Computed values

At the DFT-r2SCAN level, PtTi2Si2 [P4/mbm, tetragonal] shows a near-Fermi-level density of states (DOS, window half-width ≈ 0.4 eV) of 0.565 states/eV per atom, an isotropic shear modulus μ (Hill approximation) of 104.5 GPa, a modulus of elasticity (Hill average) of 263.0 GPa, an elastic stiffness c11 of 343.2 GPa, an elastic stiffness c12 of 127.5 GPa and an elastic stiffness c13 of 125.2 GPa.
According to DFT-PBEsol, Ga substituting for In (Ga_In) (site 1 of 2) in In4BSb5 [Cm, monoclinic] (1 in every 12 substituted) has a substitution energy of -0.10 eV.
At the DFT-r2SCAN level, N substituting for C in Si4CGe3 [I-42m] (1 in 8) shows a unit cell dimension a of 5.265 Å, a unit-cell parameter c of 10.30 Å, a ⟨d_NN⟩ (dopant site, 4-fold coordination) of 1.952 Å and an atomic volume change ΔΩ/Ω_0 of -0.158 %.
According to DFT-PBEsol, a neutral O vacancy (V_O) (site 3 of 8) in ordered Sr0.75Ca0.25SnO3 [Pm, monoclinic] (simulation box of 40 atoms) has a calculated E_gap (HOMO-LUMO) of 0.940 eV.
According to PET-OMAD-S (machine-learned potential), Rb2SrCr2O8 [R-3m] has a K_0 of 37 GPa.
At the vdW-DF-cx level, RbClF [I4/mmm, tetragonal] shows a V/N of 24.6 Å3/atom.
According to DFT-PBEsol, the (110) surface of YLiS2 [I41/amd, tetragonal] (9.5-Å-thick slab) has an E_vac − E_VBM of 4.77 eV.
At the r2SCAN+rVV10 level, a neutral O vacancy (V_O) (site 3 of 3) in MnLi2TeO6 [C2, monoclinic] (simulation box of 30 atoms) shows a net spin magnetic moment per cell of 9 μB and a largest single-site spin moment (m_max) of 2.613 μB.